Formula & Symmetry & System & Functional & Remark & Result \\
\hline
Ga dangling bond with two As and one O back-bond near the Al$_2$O$_3$/cation-terminated In$_{0.5}$Ga$_{0.5}$As(001) interface & - & 0.5 Å into the In0.5Ga0.5As from interface 2, the lower cation-terminated (001) face of In0.5Ga0.5As against Al2O3, total charge 0, reaction: Ga-H + NH3 → Ga-NH2 + H2 & r²SCAN+rVV10 & one path at one site in one model; not checked against measurements & forward barrier 1.42 eV; reverse barrier 1.21 eV; reaction energy (final less initial state) 0.22 eV \\
aqueous conversion of [WO2(C4H4O5)(OH)]⁻ (octahedral, singlet, ligand bound by 1 alcohol O and 2 carboxyl O, protonated at carboxyl O) to [WO(C4H3O5)(OH)2]⁻ (octahedral, singlet, ligand bound by 1 alcohol O and 2 carboxyl O) & - & balanced by liquid water; ligand, in any protonation state: L-malate & ωB97M-V/SMD//B3LYP-D4 with 12 explicit outer waters and a learned potential's vibrations & not checked against measurements; unsure by about 10 kJ/mol & standard Gibbs energy change at 25 °C 29.0 kJ/mol \\
reaction Rh(CH2CHCHCH2)(Cp)* → Rh(cyclo[CCHCHCHCH])(CH2CHCHCH2)* + H* on Rh(111) precovered with 7.6 CO per nm² & - & 1.57 nm² cell & rev-vdW-DF2 & the barrier may be too low, as DFT didn't follow the whole path & C-H distance in the transition state (breaking bond) 1.67 Å; magnitude of the transition state's imaginary frequency (rigid slab) 579 cm-1; net Bader charge on the adsorbate in the transition state 0.60 e; zero-point correction to the forward barrier -0.10 eV \\
intermediate in the gas-phase ligand-exchange reaction Mo(CH$_2$CHCH$_2$)$_4$ + AlH$_3$ → MoH(CH$_2$CHCH$_2$)$_3$ + AlH$_2$(CH$_2$CHCH$_2$) & - & singlet, with both the old and the new bonds & ωB97X-D3(BJ) & - & Mo-C distance (bond that the reaction breaks) 2.56 Å; Mo-C Mayer bond order (bond that the reaction breaks) 0.70; Al-H distance (bond that the reaction breaks) 1.66 Å; Al-H Mayer bond order (bond that the reaction breaks) 0.38; Mo-H distance (bond that the reaction forms) 1.74 Å; Mo-H Mayer bond order (bond that the reaction forms) 0.51 \\
Si$_{0.5}$Ge$_{0.5}$(100)-(2×1):Cl (one Cl per dimer atom) & - & etch step (*Si)2SiCl2 → the surface without it + SiCl2(g) (SiCl2 leaving; once the site has reacted with 1 HCl), at the Si that starts bonded to Cl at 2.06, Cl at 2.07, Si at 2.36 and Si at 2.38 Å, whose 2.36 Å bond breaks, whose 2.38 Å bond breaks, 1.22 nm² cell & r²SCAN+rVV10 & this method missed its lab check on barriers; a lower path may exist; includes the strain of a crowded layer; one random arrangement of the alloy; other bonds change too & activation barrier 2.30 eV; reverse barrier (from the adsorbed products) 0.07 eV; overall barrier (largest rise from any state to a later one, desorption included) 2.98 eV \\
amorphous multicomponent oxide with In, Ga and Zn cations in a mole ratio of 2:1:2 & - & O atom (bonded to 2 In and 2 Ga; 2.79 Å from the defect) at interstitial H (charge -1; as a hydroxyl; nearest metals In at 2.6 Å, In at 2.6 Å, Zn at 2.8 Å, In at 2.9 Å and Zn at 3.1 Å) & HSE06 on r²SCAN geometries & such values missed their lab check; a learned potential made the glass; it may ionize in a larger cell; metals trap two of the electrons, and in HSE06 such forms are almost never as stable as charge +1 & quadrupole coupling C_Q of ¹⁷O 4.00 MHz \\
amorphous In-Zn-O with In:Zn = 1:1 & - & O atom (of a hydroxyl; neighbours Zn at 2.06 Å (which has 5 O), Zn at 2.14 Å (6 O), In at 2.18 Å (6 O); H at 0.972 Å; 0.97 Å from the defect) at interstitial H (charge +1; as a hydroxyl; nearest metals Zn at 2.5 Å, Zn at 2.5 Å, Zn at 2.5 Å, In at 2.7 Å and In at 2.8 Å) & LAK ΔSCF on r²SCAN geometries & a learned potential made the glass; includes a lasting rearrangement of the glass; without the cell's charged background, about 0.2 eV higher per unit of positive charge & core-level O 1s binding-energy shift (relative to its element's mean in the defect-free film) 1.85 eV \\
amorphous multicomponent oxide with In, Ga and Zn cations in a mole ratio of 2:1:3 & - & In atom (bonded to 6 O at 2.11 to 2.24 Å), defect-free, quenched sample 3 & r²SCAN with semicore states & such values missed their lab check, which had only other elements; a learned potential made the glass & quadrupole coupling C_Q of ¹¹⁵In -178 MHz \\
the reaction Al(CH3CH(CH2)CH3)(iPr-amd)* → Al(iPr-amd)* + CH3CH(CH2)CH3* on Al-terminated NiAl(100) & - & iPr-amd: N,N'-diisopropylacetamidinate & rev-vdW-DF2 & this method missed its lab check & activation barrier from the adsorbed reactant 1.44 eV \\
corundum (alumina) & - & Ru in an interstitial position (Ru$_{\mathrm{i}}$), charge +3, spin 1/2, about C1 symmetry, nucleus: Al with 6 O at 1.85 to 1.99 Å, 3.37 Å from the atom with the most spin, the higher in isotropic coupling's size of 2 such & DD-PBE0 on HSE06 geometries & - & net spin on the atom (in its Voronoi cell) 0.003 electrons \\
V2N & P-31m & dissolved Ag, rich limits set by the pure elements or spontaneous vacancies, ignoring other compounds & RPBE on r²SCAN geometries & the same calculation in r2SCAN missed its lab check & equilibrium activation energy of diffusion by V vacancies, from its most stable site (V-rich) 4.73 eV; equilibrium activation energy of diffusion by V vacancies, from its most stable site (N-rich) 3.46 eV \\
BN & F-43m & interstitial Pt & DFT-r2SCAN & - & Bader charge of the Pt atom (defect charge +2) -0.34 e \\
aqueous conversion of [Co(C6H6NO6)(H2O)2]⁻ (distorted octahedral, quartet, ligand bound by 1 amine N and 3 carboxyl O) to [Co(C6H6NO6)(H2O)]⁻ (trigonal bipyramidal, quartet, ligand bound by 1 amine N and 3 carboxyl O) & - & balanced by liquid water; ligand, in any protonation state: nitrilotriacetate & LC-ωPBE-D3(BJ)/SMD//B3LYP-D4 with no outer waters & not checked against measurements & standard Gibbs energy change at 25 °C -13.1 kJ/mol \\
α-Ga2O3 (R-3c) with Ge on 1.56% of the Ga sites (6.5×10²⁰ cm⁻³) & - & periodic array of neutral dopants, at the undoped r2SCAN lattice, no spin-orbit coupling & LAK on r²SCAN geometries & not checked against measurements & band velocity relative to the undoped band's (corrected for the array's band folding, at the Fermi surface) 1; spectral weight kept by the unfolded band (at the Fermi surface) 98 %; share of the band on Ge (at the Fermi surface) 2.6 %; share of the band on the replaced atom before doping (at the Fermi surface) 0.9 % \\
gas-phase reaction Ti(OH)I$_3$ + H$_2$O → Ti(OH)$_2$I$_2$ + HI & - & - & transition-state theory with Eckart tunneling on CCSD(T)//ωB97X-D3(BJ) & the same calculation in ωB97M-V missed its lab check on rates; a structure keeps a stray imaginary mode; its basis overbinds saddles with such heavy atoms, so the barrier is probably too low & log10 of the rate constant in cm³ molecule⁻¹ s⁻¹ (100 °C, high-pressure limit) -19.2; log10 of the rate constant in cm³ molecule⁻¹ s⁻¹ (200 °C, high-pressure limit) -18.0; log10 of the rate constant in cm³ molecule⁻¹ s⁻¹ (300 °C, high-pressure limit) -17.1; log10 of the rate constant in cm³ molecule⁻¹ s⁻¹ (400 °C, high-pressure limit) -16.5 \\
amorphous SiO_x network with stoichiometry x = 1.5 (represented by Si$_{44}$O$_{66}$) & - & reaction Si-O + H2 → Si-H + H-O of one molecule with one Si-O bond, at one 1.62 Å bond picked as typical, with the attacked Si bonded to 3 O and 1 Si, and the leaving O to 2 Si at an angle of 148° to the bond & rev-vdW-DF2 on r²SCAN+rVV10 geometries & not checked against measurements; the glass is a bond-switching model & energy of the molecule beside the bond before it reacts (relative to the free gas and the empty glass) 0.00 eV \\
monoclinic zirconia & - & Pb on the Zr site (Pb$_{\mathrm{Zr}}$), charge -1, spin 1/2, about C1 symmetry, nucleus: Pb with 7 O at 2.17 to 2.48 Å, part of the defect and with the most spin & DFT-HSE06 & this charge is never the stable one; the isotropic part lacks core polarization & isotropic ²⁰⁷Pb hyperfine coupling a 42928 MHz; axial ²⁰⁷Pb hyperfine coupling b (A∥ = a + 2b) 22.8 MHz \\
H–Si(100)(2×1) with one Si–H bond per dimer atom & - & band of the bend of CH bonded to two C (mixed with the C-C stretch of CH bonded to two C; the highest in wavenumber of 9 such; one mode per cell) at the reacting site after the step Si-H* + SiPh(OMe)3 → Si-SiPh(OMe)2* + MeOH, 1.2 nm² cell & r²SCAN+rVV10 & not checked against measurements; the product may have lower forms & infrared intensity (per cell, field normal to the surface) 0.1 km/mol \\
GaN(0001), with three Cl for every four top Ga atoms & - & one impact of a neutral 25 eV Xe atom, incident along the normal, on a line that passes 1.42 Å from Cl 1.8 Å above the top and 0.16 Å from Ga 0.1 Å below the top, slab at 0 K & r²SCAN+rVV10 on r²SCAN geometries & not checked against measurements; one trajectory, not a mean; too near zero to tell its sign & lasting energy change (of the relaxed slab and whatever left it, at rest, over the untouched slab and the free projectile) 0.00 eV \\
saddle point for the gas-phase SiHF$_3$ + AlH$_3$ → SiH$_2$F$_2$ + AlH$_2$F ligand-exchange reaction & - & singlet path & ωB97X-D3(BJ) & - & magnitude of the imaginary frequency 100 cm-1; Si-Al distance (additional bond between the two reactants) 2.73 Å; Si-Al Mayer bond order (additional bond between the two reactants) 0.20; total Hirshfeld charge on the first reactant's atoms -0.08 e \\
the reaction HCHO* → HCO* + H* on Ru(0001) precovered with 1.9 chd per nm² & - & 1.59 nm² cell, chd: 1,3-cyclohexadiene & rev-vdW-DF2 & this method missed its lab check on clean surfaces' barriers & activation barrier from the adsorbed reactant 0.07 eV \\
TiAlN$_2$ & I4$_1$/amd, tetragonal & diffusion of N-site Sb via N vacancies, an ordered alloy & PBEsol on r²SCAN geometries & not checked against measurements; activation energies built on it missed their lab check & migration barrier (within the (001) plane) 3.47 eV; upper bound on the migration barrier (in all three dimensions) 3.65 eV; top of the highest hop in which the guest moves (above the lowest guest-vacancy pair) 2.34 eV \\
Hf$_{0.5}$Zr$_{0.5}$O$_2$ in the polar orthorhombic (Pca2₁) phase with anion-site N (3.12%) and compensating vacancies on 1.56% of the O sites & - & (001) film at 0% biaxial strain, one quasi-random Hf16Zr16O61N2 cell, uniform polarization reversal through the tetragonal structure & r²SCAN+rVV10 & the tetragonal structure is distorted & mean travel of the anions relative to the cations 0.535 Å; effective charge of an anion over its travel -1.97 e \\
bilayer GaSe (parallel orientation) at sliding coordinate 0.5 (0 = AbbA BccB, 1 = AbbA CaaC) & - & under a vertical pressure of 4 GPa, sites lettered from the bottom, anions in capitals & DFT (LDA) & not checked against measurements & energy (enthalpy) relative to AbbA BccB stacking 52.00 meV per unit cell; interlayer spacing between the facing atomic planes 2.796 Å \\